Ta4ZrC5 (space group R-3m), uniaxial strain ∥ [0001]: +2.4%, transverse dimensions constant by r²SCAN => electronic density of states near the Fermi level (within about 0.2 eV) 0.283 states/eV per atom, energy relative to the unstrained structure 11.07 meV atom⁻¹, uniaxial stress (tension positive) 12.69 GPa
TiVHf2N4 (space group Cmmm) by GGA-PBEsol => net magnetic moment μ 0.12 Bohr magnetons per atom
GaB3N3P (space group Pmm2) by PBE+D3(BJ) => formation energy per atom -0.36 eV atom⁻¹
carbon dioxide (space group P42/mnm) by r2SCAN+D3(BJ)-ATM => computed direct gap E_g,dir 1.470 eV